First-principles data

Se vacancy with added NH near the interface of amorphous HfO2 on monolayer WSe2, at a depth of 1.6 Å in single-layer WSe$_{2}$ from interface 1 / r2SCAN+rVV10 (remark: one site in one model; one charge is only metastable; the same calculation in HSE06 missed its lab check) / (0/-1) charge transition level above the VBM of monolayer WSe$_{2}$: 1.58 eV